At the B3LYP-D4/C-PCM level, aqueous GeH2(OH)-SeGeH3 (before any attack on the bond shown by the dash) shows a r(Ge–Se_leaving) of 2.374 Å.